First-principles data

formula & space group & system & theory & remark & result \\
\hline
orthorhombic Sn3Mg4 & Immm & at a pressure of 1 GPa & DFT-LDA & - & calculated band gap 0.00 eV \\
Cs2PuCl6 & P-3m1 & - & HSE & doubtful & electron effective mass 3.91 m_e \\